Computed values

Task: estimate the r2SCAN result for the defect complex of As_Si with off-centre C_Ni in orthorhombic NiSi (#62) (MnP structure, 96-atom host supercell) (remark: not checked against measurements; may include binding to the vacancy beside C; the interaction reaches far, so further shells and periodic images may matter).
Answer: maximum binding energy among the configurations examined (attraction positive) 0.263 eV

Task: estimate the LAK ΔSCF on r²SCAN geometries result for a Zn atom (with a share of the trapped electrons; neighbours O at 1.97, 2.05 and 2.22 Å; nearest metal Zn at 2.34 Å; 2.39 Å from the defect) at interstitial H (charge -1; as a hydroxyl; nearest metals Zn at 2.2 Å, Zn at 2.4 Å, Zn at 2.4 Å, Zn at 2.4 Å and Zn at 2.7 Å) in amorphous oxide of Ga and Zn in the atomic ratio 1:2 (remark: not checked against measurements; a learned potential made the glass; metals trap two of the electrons, and in HSE06 such forms are almost never as stable as charge +1; includes a lasting rearrangement of the glass; without the cell's charged background, about 0.2 eV higher per unit of positive charge).
Answer: core-electron binding energy shift ΔCEBE of Zn 2p from the Zn mean in the defect-free film -0.42 eV

Q: What does rev-vdW-DF2 give for an isolated Au adatom on clean m-HfO2(-111) (remark: the same calculation in r2SCAN+rVV10 missed its lab check on metal adatoms)?
A: The E_ad, free-atom reference (negative for exothermic adsorption) is -1.140 eV.

Q: What does ωB97M-V/SMD//B3LYP-D4 give for [SiF3(SiH2BH3)]⁻ + H2O → [SiH3(BH3)]⁻ + SiF3(OH) (in water) (undissociated species, c = 1 mol/L, pure H2O as implicit solvent only) (remark: checked against only a few measurements)?
A: The Gibbs free energy change for the reaction at 25 °C is -93.9 kJ/mol and the E_el(products) − E_el(reactants) is -75.0 kJ/mol.

Task: estimate the r²SCAN+rVV10 result for the reaction O-H* + VCl4 → O-VCl3* + HCl (first ligand exchange) on hydroxylated α-Al2O3(0001), with 15.3 bridging OH per nm² (1.37 nm² cell) (remark: this method missed its lab check on barriers; other bonds change too).
Answer: activation energy from the adsorbed state 1.24 eV, transition state energy with respect to the isolated reactants -0.54 eV and E_b,rev referenced to the adsorbed products 0.80 eV

Q: What does harmonic transition-state theory on optB88-vdW//rev-vdW-DF2 give for Br transfer to the surface (NbBr5* → NbBr4* + Br*) on the Si-terminated NbSi2(10-12) slab with a preadsorbed Cl layer of 7.8 atoms nm⁻² (supercell area of 1.53 nm²) (remark: the same calculation in rev-vdW-DF2 missed its lab check on clean surfaces' barriers; the layer has a lower arrangement that the search missed; the surface itself rearranges; the layer rearranges into a higher form than its reference, and a lower one may exist; any barrier to entering the layer is left out; may be too fast, as any rise to the separated fragments isn't counted)?
A: The log10(reaction probability per collision from the gas) at 300 °C, site blocking by the layer ignored is -4.3.

Task: estimate the PW6B95-D3(BJ)//ωB97X-D3(BJ) result for the product complex of the gas-phase abstraction Ti(CH3CH(CH3)O)4 + OH → Ti(CH3CH(CH3)O)3(CH3C(CH3)O) + H2O (spin doublet) (remark: not checked against measurements).
Answer: H − H(separated reactants) at 298 K -143.9 kJ/mol

Q: What does DD-PBE0 on HSE06 geometries give for a vacancy of N next to interstitial H in BN (F-43m) (charge +1, spin 1/2, about C3v symmetry, nucleus: B with 3 N at 1.49 to 1.51 Å, 1.98 Å from the atom with the most spin, mean of 3 alike)?
A: The ¹¹B isotropic HFCC is 43.9 MHz, the b(¹¹B) (A∥ = a + 2b) is 12.1 MHz, the C_Q(¹¹B) is 2.86 MHz and the net spin within the atom's Voronoi cell is 0.155 electrons.

Q: What does RPBE give for N at the Σ3 (110) twist grain boundary in bcc W (one solute atom per 0.85 nm²) (remark: the same calculation in r2SCAN missed its lab check)?
A: The E_seg at the most stable segregation site, relative to an interstitial site in bulk W (negative if bound) is -1.56 eV.

Task: estimate the HSE06 on r²SCAN geometries result for a Zn atom (bonded to 4 O; to 5 O without the defect; 2.50 Å from the defect) at an O vacancy (charge 0; the missing O was bonded to 1 In, 1 Ga and 1 Zn; nearest metals Ga at 1.5 Å, In at 1.8 Å, Zn at 2.5 Å, Ga at 3.3 Å and Ga at 3.5 Å) in amorphous oxide with a metal composition of In:Ga:Zn = 1:4:1 (remark: such values missed their lab check; a learned potential made the glass; the sign means little, as η is near 1).
Answer: ⁶⁷Zn quadrupole coupling C_Q (eQV_zz/h) 28.3 MHz

Q: What does HISS give for a regular Si-N bond adjacent to the Si4O5N2/Si(001) interface (0.9 Å into the Si from interface 1, total charge 0, reaction: Si-N + H2O → Si-OH + H-N) (remark: one path at one site in one model; the bonds that change differ from those named; not checked against measurements)?
A: The activation energy of the forward reaction is 3.98 eV, the reverse barrier is 2.54 eV and the reaction energy is 1.43 eV.

Task: estimate the r²SCAN-D4//ωB97X-D3(BJ) result for the gas-phase dissociative ionization e⁻ + Ga(OH)(Me-amd)2 → Ga(Me-amd)2⁺ + OH + 2 e⁻ (Me-amd: N,N'-dimethylacetamidinato) (remark: not checked against measurements).
Answer: thermochemical threshold at 0 K 8.73 eV

Task: estimate the r2SCAN result for an H atom (of a hydroxyl; nearest O at 0.982 and 1.89 Å; its O has Ga at 1.87 Å (which has 4 O), Ga at 2.00 Å (5 O)) at interstitial H (charge -1; as a hydroxyl; nearest metals Ga at 2.3 Å, Ga at 2.4 Å, Ga at 2.6 Å, Ga at 3.0 Å and In at 3.3 Å) in amorphous In-Ga oxide (In:Ga = 1:2) (remark: such values missed their lab check, which had only other elements; a learned potential made the glass; metals trap two of the electrons, and in HSE06 such forms are almost never as stable as charge +1).
Answer: ²H quadrupolar coupling constant (C_Q) 0.241 MHz and η_Q 0.10

Q: What does BEEF-vdW on rev-vdW-DF2 geometries give for an ordered monolayer of the thiol C8H18S (R-SH → RS* + H*, R = octyl, H* on a surface anion) on hexagonal La2O3, clean (0001) surface (Γ = 4.99 molecules nm⁻², 2/cell) (remark: this kind of calculation missed its lab check; such changes were mostly too negative; includes a rearrangement of the surface)?
A: The coating-induced work function change Δφ from the vacuum level shift under flat-band conditions is -0.13 eV.

Q: What does PBEsol ΔSCF on r²SCAN+rVV10 geometries give for a B atom (in B2H6; bonded to 3 H, and to O of the surface) of reacted B2H6 (rearranged) on bare Cu2O(111) (coverage 0.81 per nm²) (remark: its lab check passed, but had no case like this; another termination may be more stable; the surface is metastable, as it has a lower form; includes a rearrangement of the slab; other products may be lower; less sure, as electrons probably drifted into a level that the hole pulls down)?
A: The B 1s core ionization energy (relative to the vacuum level of the surface with no adsorbate, calibrated using one experimental peak) is 195.20 eV.

Task: estimate the r²SCAN on r²SCAN+rVV10 geometries result for a C atom (bonded to 2 H and C, and to Ru of the surface) of intact adsorbed (2,4-dimethylpentadienyl)(ethylcyclopentadienyl)ruthenium on bare RuAl(110) (coverage 1.00 per nm²) (remark: partly dissociated, with a bond stretched by over 18%).
Answer: initial-state Bader charge of C (no core hole) -0.32 e, Bader charge on C in the core-hole state, including the charge of the hole -1.29 e and gain in QTAIM electron population of the adsorbate due to the core hole (exaggerates the charge transfer) 0.82